{"compound": "Ca3Cu7Zn2", "space_group": "R-3m", "method": "DFT (r2SCAN)", "K_0 [GPa]": 80}
{"compound": "LuSrLiS₃", "space_group": "C2/m", "method": "r²SCAN shifted to the HSE06 gap", "refractive index at 589 nm at 5° to the c axis": 2.31, "index of refraction at 589 nm approximately perpendicular to the bc-plane": 2.37, "index of refraction for b-polarized light (589 nm)": 2.38}
{"compound": "BaRe₂O₈·H₂O", "space_group": "P-1", "method": "DFT (r2SCAN)", "mass density [g/cm³]": 5.18}
{"compound": "InPt₄Ho", "space_group": "F-43m", "method": "DFT (r2SCAN)", "elastic tensor component C11 [GPa]": 236, "elastic tensor component C12 [GPa]": 155, "elastic tensor component C44 [GPa]": 78.9}